Computed values

[r2SCAN+rVV10] BiCrTe2 [R-3m]: DOS at EF = 0.28 per eV per atom
[r²SCAN] Ni7AlSn2As2 [I4/mmm]: DOS at EF = 0.39 per eV per atom